Relaxed structures from a DFT study of interstitial H next to interstitial H in BN (F-43m)

They can include metastable forms, forms that only their symmetry keeps from distorting, and reference structures, such as a clean host or a free molecule. Many lattices were held, and may come from another functional. Learned potentials proposed many of the starting structures, and made any amorphous part.

A supercell with the defect (108 B, 2 H and 108 N atoms, charge +1, net moment 1 μB), relaxed in HSE06:
218
Lattice="0 10.8294 0 -10.8294 0 0 0 0 10.8294" pbc="T T T"
B -7.217 0.007 -0.001
B -3.609 0 0
B -0.005 0.002 0.002
B -9.028 1.803 0.003
B -5.412 1.804 0.001
B -1.821 1.788 0.004
B -7.21 3.606 0.009
B -3.607 3.605 0.002
B -0.055 3.554 0.015
B -5.392 5.409 0.005
B -1.807 5.411 0.003
B -3.602 7.222 -0.001
B -0.003 7.23 0.009
B -7.153 7.286 0.027
B -9.03 9.047 0.005
B -1.805 9.027 0.001
H -9.499 4.923 0.494
N -9.931 0.901 0.906
N -6.318 0.905 0.903
N -2.715 0.894 0.905
N -8.132 2.711 0.907
N -4.513 2.706 0.903
N -0.935 2.674 0.912
N -6.315 4.514 0.901
N -2.709 4.508 0.906
N -4.507 6.318 0.904
N -0.899 6.308 0.907
N -8.086 6.354 0.905
N -9.925 8.125 0.901
N -6.29 8.149 0.91
N -2.705 8.121 0.903
N -8.121 9.933 0.904
N -4.508 9.931 0.902
N -0.904 9.926 0.903
N -10.076 4.361 1.053
B -9.026 0.002 1.81
B -5.414 0.002 1.806
B -7.219 1.803 1.809
B -3.615 1.799 1.808
B -0.013 1.784 1.817
B -5.411 3.605 1.809
B -1.825 3.597 1.817
B -7.21 5.405 1.808
B -3.607 5.413 1.809
B -9.034 7.23 1.808
B -5.401 7.221 1.812
B -1.807 7.22 1.809
B -7.218 9.038 1.812
B -3.607 9.025 1.806
B -0.004 9.028 1.809
B -1.811 10.824 1.808
B -9.041 3.552 1.862
B -0.055 5.399 1.86
N -8.123 0.901 2.71
N -4.515 0.901 2.709
N -0.91 0.892 2.714
N -9.937 2.673 2.741
N -6.318 2.707 2.707
N -2.717 2.7 2.714
N -8.132 4.507 2.704
N -4.513 4.511 2.708
N -0.935 4.502 2.74
N -9.932 6.308 2.703
N -6.317 6.316 2.704
N -2.708 6.316 2.71
N -8.123 8.122 2.704
N -4.509 8.122 2.708
N -0.903 8.121 2.707
N -9.928 9.926 2.708
N -6.317 9.93 2.708
N -2.709 9.924 2.709
B -7.219 0.001 3.611
B -9.028 1.788 3.627
B -5.416 1.803 3.611
B -1.811 1.798 3.616
B -7.219 3.605 3.612
B -3.615 3.606 3.615
B -0.013 3.597 3.63
B -9.028 5.411 3.612
B -5.412 5.413 3.61
B -1.821 5.411 3.626
B -7.219 7.22 3.608
B -3.608 7.22 3.611
B -0.004 7.22 3.612
B -9.026 9.027 3.61
B -5.413 9.026 3.609
B -1.807 9.023 3.611
B -3.611 10.828 3.611
B -0.004 10.824 3.615
N -9.929 0.894 4.52
N -6.318 0.903 4.512
N -2.71 0.899 4.515
N -8.123 2.704 4.513
N -4.515 2.706 4.514
N -0.91 2.7 4.522
N -9.931 4.508 4.513
N -6.318 4.512 4.509
N -2.715 4.51 4.52
N -8.123 6.316 4.508
N -4.511 6.317 4.509
N -0.905 6.316 4.513
N -9.927 8.121 4.509
N -6.316 8.123 4.507
N -2.707 8.121 4.511
N -8.122 9.928 4.509
N -4.512 9.927 4.511
N -0.904 9.924 4.514
B -9.025 0 5.414
B -5.413 0.002 5.413
B -7.219 1.803 5.413
B -3.611 1.803 5.416
B -0.004 1.799 5.42
B -9.026 3.605 5.412
B -5.414 3.608 5.412
B -1.811 3.606 5.42
B -7.217 5.415 5.407
B -3.609 5.414 5.414
B -0.005 5.413 5.412
B -9.024 7.222 5.407
B -5.409 7.223 5.406
B -1.806 7.22 5.413
B -7.216 9.03 5.407
B -3.608 9.026 5.412
B -0.001 9.025 5.412
B -1.807 10.828 5.416
N -8.122 0.905 6.315
N -4.512 0.903 6.317
N -0.904 0.901 6.32
N -9.928 2.706 6.318
N -6.317 2.706 6.314
N -2.709 2.706 6.32
N -8.121 4.51 6.311
N -4.508 4.512 6.312
N -0.904 4.511 6.318
N -9.929 6.318 6.311
N -6.309 6.32 6.306
N -2.705 6.317 6.315
N -8.119 8.13 6.306
N -4.508 8.124 6.313
N -0.904 8.122 6.314
N -9.927 9.931 6.312
N -6.315 9.931 6.313
N -2.707 9.927 6.317
B -7.216 0.008 7.213
B -3.608 0.002 7.218
B -0.001 0.002 7.218
B -9.026 1.804 7.217
B -5.413 1.805 7.217
B -1.807 1.803 7.22
B -7.218 3.603 7.206
B -3.607 3.608 7.219
B -0.004 3.606 7.215
B -9.03 5.409 7.196
B -5.396 5.419 7.2
B -1.805 5.413 7.217
B -7.203 7.236 7.191
B -3.602 7.223 7.213
B -0.007 7.221 7.206
B -9.02 9.043 7.2
B -5.407 9.032 7.211
B -1.805 9.026 7.217
N -9.927 0.905 8.122
N -6.316 0.907 8.121
N -2.707 0.903 8.122
N -8.123 2.71 8.122
N -4.509 2.706 8.121
N -0.903 2.707 8.123
N -9.925 4.514 8.119
N -6.29 4.504 8.095
N -2.705 4.512 8.123
N -8.111 6.328 8.072
N -4.502 6.32 8.114
N -0.899 6.316 8.122
N -9.935 8.149 8.095
N -6.309 8.13 8.114
N -2.702 8.123 8.12
N -8.119 9.937 8.114
N -4.508 9.931 8.119
N -0.904 9.93 8.121
B -9.024 0.007 9.022
B -5.409 0.008 9.021
B -1.806 0.002 9.023
B -7.219 1.806 9.024
B -3.608 1.804 9.023
B -0.004 1.803 9.024
B -9.034 3.606 9.014
B -5.401 3.603 9.022
B -1.807 3.606 9.024
B -7.153 5.387 8.958
B -3.603 5.415 9.022
B -0.003 5.405 9.014
B -5.386 7.236 9.007
B -1.804 7.22 9.024
B -9.052 7.286 8.958
B -3.602 9.031 9.021
B -0.007 9.038 9.022
B -7.203 9.053 9.007
H -7.934 6.506 9.737
N -8.123 0.906 9.928
N -4.511 0.905 9.926
N -0.905 0.901 9.928
N -9.931 2.711 9.936
N -6.317 2.71 9.928
N -2.708 2.704 9.928
N -8.086 4.51 9.89
N -4.506 4.511 9.926
N -0.899 4.508 9.936
N -6.268 6.328 9.916
N -2.703 6.316 9.928
N -9.93 6.354 9.89
N -4.502 8.13 9.923
N -0.9 8.122 9.928
N -8.111 8.171 9.916
N -9.929 9.933 9.926
N -6.309 9.937 9.923
N -2.705 9.928 9.926
B -8.692 5.749 10.494
B -5.396 9.043 10.825
